DFT results

| Compound | Symmetry | Method | Bulk modulus [GPa] | experiment |
|---|---|---|---|---|
| GaBAl6P8 | P1 | PET-OMat-S (machine-learned potential) | 86 | - |
| Cd<sub>2</sub>Mg<sub>3</sub>S<sub>3</sub>Se<sub>3</sub>Zn | P31m, No. 157 | DFT-PBEsol | 56 | - |
| LuMg<sub>8</sub>Rb<sub>2</sub>Sb<sub>8</sub>Y | C2/m, No. 12 | SevenNet-l3i5 (machine-learned potential) | 37 | - |
| HfN<sub>3</sub>NbZr | Imm2, No. 44 | PET-MAD-S 1.6 (machine-learned potential) | 231 | - |
| AlO<sub>3</sub>Sc | R3c, No. 161 | DFT (LDA) | 201 | AlO3Sc (orthorhombic perovskite, Pnma): bulk modulus 232 GPa (298 K) |
| Ge<sub>2</sub>O<sub>6</sub>Sn | C2, No. 5 | DFT-PBE | 30 | - |
| Ge<sub>2</sub>HfSi<sub>4</sub>Ta<sub>2</sub> | C222, No. 21 | DFT-PBEsol | 172 | - |
| I<sub>6</sub>PbSn | R3, No. 146 | PET-OMAD-S+D3(BJ) (machine-learned potential) | 17 | - |
| Ge<sub>2</sub>NbTi | Cmmm, No. 65 | DFT-PBEsol | 147 | - |
| Ag<sub>2</sub>O<sub>4</sub>SnZn | C2/m, No. 12 | MACE-MPA-0 (machine-learned potential) | 106 | - |
| Cd<sub>4</sub>Hg<sub>2</sub>SSe<sub>5</sub> | P3m1, No. 156 | PET-OMat-S (machine-learned potential) | 44 | - |
| Ag<sub>5</sub>W<sub>3</sub> | Im-3m, No. 229 | EAM (force field) | 217 | - |
| Cd<sub>8</sub>S<sub>5</sub>Se<sub>3</sub>Te<sub>4</sub>Zn<sub>4</sub> | P1, No. 1 | Stillinger-Weber (force field) | 60 | - |
| zinc-blende AlAs | F-43m | DFT-r2SCAN | 77 | bulk modulus 74 GPa (zincblende) |
| ordered Ga<sub>0.25</sub>Al<sub>0.75</sub>Sb<sub>0.5</sub>As<sub>0.5</sub> | Pm, No. 6 | DFT-PBEsol | 61 | - |
| Cd<sub>8</sub>S<sub>7</sub>SeTe<sub>4</sub>Zn<sub>4</sub> | P1, No. 1 | PET-MAD-S 1.6 (machine-learned potential) | 53 | - |